Compound; Space group; System; Functional; Remark; Result
GeBiSbSe₄; -; freestanding sheet; r2SCAN meta-GGA; doubtful; ionization potential 5.85 eV
trigonal Ga₂AlP₂As; P3m1; -; DFT (PBE); -; "lattice constant a 3.949 Å; lattice constant c 9.673 Å; density 3.856 g/cm³; mean distance to the nearest neighbour 2.397 Å"